Computed values

Formula  Symmetry  System  Theory  E_f(defect) at EF = (EV + EC)/2 for the most favorable chemical potentials [eV]
2H-tungsten(IV) sulfide  #194  I-on-S substitution (I(S))  the study of a defect (r2SCAN+rVV10, against HSE06's band edges)  2.43